DFT results

rhombohedral Ir₄Ni intermetallic in R-3m, no. 166, -1% biaxial strain in the (0001) plane
functional: PET-OMat-S (machine-learned potential)
remark: without LO-TO splitting
highest-frequency Γ mode without LO–TO splitting: 251 cm^-1

Hg3SSe2 in P31m
functional: r2SCAN meta-GGA
remark: without LO-TO splitting
highest-frequency Γ mode without LO–TO splitting: 253 cm^-1

orthorhombic CrNiIrPt intermetallic in Pmmm, no. 47
functional: PET-OMat-S (machine-learned potential)
remark: without LO-TO splitting
highest-frequency Γ mode without LO–TO splitting: 236 cm^-1

monoclinic zirconium niobium silicide (Zr₃NbSi₄) in Pm, no. 6
functional: MACE-MPA-0 (machine-learned potential)
remark: without LO-TO splitting
highest-frequency Γ mode without LO–TO splitting: 371 cm^-1

tetragonal CaMgYZn intermetallic in P4mm, no. 99
functional: PET-OMat-S (machine-learned potential)
remark: doubtful: it relaxed to a cell whose proportions differ from the given one's by over 8%; without LO-TO splitting
highest-frequency Γ mode without LO–TO splitting: 204 cm^-1

cubic vanadium copper nitride (V₃CuN) in Pm-3m, no. 221
functional: r2SCAN meta-GGA
remark: without LO-TO splitting
highest-frequency Γ mode without LO–TO splitting: 762 cm^-1

HfCo2In in Fm-3m
functional: HSE06 hybrid DFT
remark: doubtful; without LO-TO splitting
highest-frequency Γ mode without LO–TO splitting: 199 cm^-1

TaPt2Cu in Pmmm
functional: HSE06 hybrid DFT
remark: without LO-TO splitting
highest-frequency Γ mode without LO–TO splitting: 194 cm^-1

trigonal sodium lithium tantalum sulfide (NaLiTa₂S₄) in P-3m1, no. 164, -1.5% biaxial strain in the (0001) plane, other dimensions held
functional: r2SCAN meta-GGA
remark: without LO-TO splitting
highest-frequency Γ mode without LO–TO splitting: 445 cm^-1

B2 CoGa, -1% uniaxial strain along [001]
functional: PET-OMAD-S (machine-learned potential)
remark: without LO-TO splitting
highest-frequency Γ mode without LO–TO splitting: 239 cm^-1

V2Pb in I4/mmm
functional: r2SCAN meta-GGA
remark: without LO-TO splitting
highest-frequency Γ mode without LO–TO splitting: 250 cm^-1

tetragonal Sc₃Pd₂Ni intermetallic in P4/mmm, no. 123, -2% uniaxial strain along [110]
functional: MACE-MPA-0 (machine-learned potential)
remark: without LO-TO splitting
highest-frequency Γ mode without LO–TO splitting: 212 cm^-1

rhombohedral KAlC₂O₆ in R-3, no. 148
functional: DFT (PBEsol)
remark: without LO-TO splitting
highest-frequency Γ mode without LO–TO splitting: 1436 cm^-1

trigonal yttrium sesquisulfide (Y₂S₃) in P-3m1, no. 164
functional: SevenNet-0 (machine-learned potential)
remark: without LO-TO splitting
highest-frequency Γ mode without LO–TO splitting: 284 cm^-1

Sr2PtCu in R3m, on the lattice of Sr2NiCu
functional: MACE-MPA-0 (machine-learned potential)
remark: without LO-TO splitting
highest-frequency Γ mode without LO–TO splitting: 213 cm^-1

chalcopyrite BeSiAs₂ in I-42d, no. 122
functional: DFT (PBEsol)
remark: without LO-TO splitting
highest-frequency Γ mode without LO–TO splitting: 558 cm^-1